Calculations on a H–Li defect pair (H_i–Li_Ga) in β-Ga2O3 in C2/m, #12 (charge +1, spin 1, on the Ga site with 4 O at a mean 1.84 Å, about Cs symmetry, nucleus: Ga with 4 O at 1.82 to 1.85 Å, 3.25 Å from the atom with the most spin) with HSE (remark: the isotropic part lacks core polarization) yield a ⁶⁹Ga isotropic hyperfine coupling of -20.9 MHz and a ⁶⁹Ga anisotropic hyperfine parameter b (A∥ = a + 2b) of 0.43 MHz. Calculations on rutile GeO2 (P42/mnm) with F on 3.12% of the O sites (2.2×10²¹ cm⁻³) (periodic array of neutral dopants, at the undoped r2SCAN lattice, no spin-orbit coupling) with TASK on r²SCAN geometries (remark: not checked against measurements) yield a doping-induced valence band edge shift (aligned at the host cores) of -0.096 eV, a valence-band-edge spectral weight after doping of 97 %, a F-projected weight of the valence-band edge of 0.4 %, an energy shift of the bottom of the conduction band on doping, with the cores of the host atoms lined up of -0.196 eV, a retained spectral weight at the conduction band minimum (CBM) of 98 % and a fluorine character of the conduction band edge of 0.8 %. Calculations on the band of the Ga-O stretch of OH bonded to Ga (the higher in wavenumber of 2 such; one mode per cell) at the reacting site before the step O-H* + MoO2Cl2 → O-MoO2Cl* + HCl on a-InGaZnO4 surface at a coverage of 6.9 OH/nm² (1.2 nm² per periodic cell) with GGA-PBEsol (remark: not checked against measurements; one small patch, and a learned potential made the glass) yield a per-cell infrared absorption intensity for light polarized normal to the surface of 23 km/mol. With HSE06+rVV10 on r²SCAN+rVV10 geometries, we obtain for one Ta atom on free-standing pristine monolayer 1H-WSe2, at 4% biaxial tension (remark: the same calculation in r2SCAN+rVV10 missed its lab check) an E_bind at the most favourable binding site, free-atom reference, positive when bound of 6.63 eV. With r²SCAN on r²SCAN+rVV10 geometries, we obtain for an O atom (in HO3; bonded to H and O) of reacted O3 (turned into HO3 (with H from the slab, on Ge)) on H-terminated Ge(100)-(2×1) (one H per dimer atom) (surface coverage 0.78 nm⁻²) (remark: other products may be lower; less sure, as electrons probably drifted into a level that the hole pulls down) a Bader charge on O in the core-hole state, including the charge of the hole of -0.41 e and an adsorbate's uptake of Bader electrons in response to core ionisation (overstates the charge transfer) of 0.34. Calculations on Co on the Hf site in HfZrO4 in Pc, #7 (polar orthorhombic phase, Hf and Zr in alternate (001) planes, charge -3, spin 1, about C1 symmetry, nucleus: O with 1 Zr at 2.01 Å, 1 Hf at 2.04 Å and 1 Co at 2.07 Å, 2.07 Å from the atom with the most spin) with r²SCAN on HSE06 geometries (remark: in a test radical the isotropic part was over 25% off the all-electron value) yield a ¹⁷O isotropic hyperfine coupling constant of -12.0 MHz and an electron–nuclear dipolar coupling constant T for ¹⁷O (A∥ = A_iso + 2T) of -1.66 MHz. With ωB97M-V//r²SCAN+rVV10, we obtain for the reaction Al(CH3CN)* + 3 F* → Al vacancy + AlF3(CH3CN)(g) at a top Al atom (originally bonded to 6 F) on six-coordinate site of α-AlF3(01-12) (1.92 nm² slab cell) (remark: not checked against measurements; a state may be metastable) a ΔE_des of the etch product of 5.71 eV. With HSE, we obtain for a vanadium interstitial in zinc-blende SiGe (an ordered alloy, charge +1, spin 2, about Td symmetry, nucleus: V with 4 Si at 2.51 Å and 6 Ge at 2.80 to 2.82 Å, part of the defect and with the most spin) (remark: not checked against measurements; the ground state is unsure; a mean over unlike nuclei or directions) a vanadium-51 quadrupolar coupling C_Q of 0.00 MHz.